Formula	Space group	Functional	Result
CaGe$_3$Se$_4$	Pm, no. 6	r2SCAN	VB1–VB2 splitting 0.42 eV
Sr$_2$CaS$_3$	P$\bar{3}$m1, no. 164	r2SCAN+rVV10	number of electrons in occupied 3p states per S atom 5.5; mean energy of the filled sulfur 3p states measured from the valence band edge -1.22 eV
HfPd$_6$Zn$_5$	Cmmm, no. 65	r2SCAN	L* (CIELAB colour) 78; CIE a* -1; color parameter b* 3; chroma in the CIE L*a*b* colour space 3
La$_4$SiAsTe$_2$	P2/m, no. 10	r2SCAN+rVV10	unscreened free-electron (Drude) plasma energy 3.06 eV; lowest principal unscreened plasma frequency 2.89 eV; lowest plasmon frequency 0.85 eV; photon-energy span of the clear window above the plasmon 0.08 eV; solar-weighted absorptance of an optically thick sample 66 %; visible light transmittance of a 10 nm film 51 %